First-principles data

r2SCAN on r2SCAN+rVV10 geometries predicts that a surface Zn atom (bonded to 3 O, and to C of the adsorbate; level with the adsorbate-free surface's top heavy atom) beside the adsorbed product of the step AlMe3 → AlMe2* + Me* on clean wz-ZnO(10-10) surface (coverage 0.75 per nm²) (remark: the product may have lower forms) has a Bader charge of Zn (ground state) of 1.23 e and a Bader charge of Zn (with the core hole, counting its charge) of 1.80 e.

r²SCAN predicts that a Hf_{Al}-Zn_{Al} pair in aluminum nitride (charge 0, atom: Zn with 4 N at 2.01 to 2.06 Å, part of the defect) has a Bader charge of Zn (ground state) of 1.08 e.

r²SCAN predicts that interstitial Zn in amorphous SiOCN containing 11% H (charge 0, mean over cells) (remark: the glass is a bond-switching model; an electronic state is unsure) has a Bader charge of Zn (at the transition state of migration) of 0.64 e, a net spin moment (at the transition state of migration) of 0.0 μB, a distance from Zn to its nearest atom (at the transition state of migration) of 1.75 Å and a strain energy of the glass (at the transition state of migration) of 4.07 eV.

r²SCAN predicts that an additional zinc atom in the amorphous Ni55W45 matrix (relaxed from the largest voids, mean over sites) (remark: a learned potential made the glass) has a Bader charge of Zn (at rest) of 0.06 e, a Bader volume of Zn (at rest) of 11.7 Å³, a magnetic moment of Zn (at rest) of 0 μB and a distance from Zn to its nearest atom (at rest) of 2.39 Å.

r2SCAN+rVV10 gives Zn single atom + V_S(top) in free-standing 1T-TiS2 monolayer (where it lands from below) a Bader charge of Zn of 0.97 e and a shortest Zn-S distance of 2.21 Å.

r2SCAN on r2SCAN+rVV10 geometries gives a surface Zn atom (bonded to 3 S, and to O of the adsorbate; 2.2 Å below the adsorbate-free surface's top heavy atom) beside reacted O3 (split into HO2 (with H from the slab, on S) and HOS (with SH from the slab, on Zn)) on zinc-blende ZnS(110) with one H2S per top-layer Zn, one third dissociated to SH + H (coverage 0.82 per nm²) (remark: the surface is metastable, as it has a lower form; other products may be lower) a Bader charge of Zn (ground state) of 1.02 e and a Bader charge of Zn (with the core hole, counting its charge) of 1.52 e.

r²SCAN predicts that an extra Zn atom in borophosphosilicate glass with three B and two P to 14 Si (charge 0, mean over cells) (remark: the glass is a bond-switching model) has a Bader charge of Zn (at the transition state of migration) of 1.18 e, a net spin moment (at the transition state of migration) of 0.0 μB, a distance from Zn to its nearest atom (at the transition state of migration) of 1.86 Å and a strain energy of the glass (at the transition state of migration) of 6.71 eV.

r²SCAN predicts that an additional zinc atom in the amorphous W4N matrix (relaxed from the largest voids, mean over sites) (remark: a learned potential made the glass) has a Bader charge of Zn (at the easiest hop's saddle) of 0.04 e, a Bader volume of Zn (at the easiest hop's saddle) of 12.1 Å³, a magnetic moment of Zn (at the easiest hop's saddle) of 0 μB and a distance from Zn to its nearest atom (at the easiest hop's saddle) of 2.07 Å.